Compound, Symmetry, System, Theory, Remark, Effective mass of electrons [m₀]
monoclinic Hg3 S8 Zn5, Pm, -, PBE, -, 0.13
monoclinic CaCH2O3Cl, C2/m, -, PBEsol, doubtful, 3.57
monoclinic S3 Se5 Sn4, Cm, "+2% biaxial strain in the (100) plane, other dimensions held", LDA, doubtful, 0.27
Sc2InAlO6, P-6m2, -, PBEsol, -, 0.56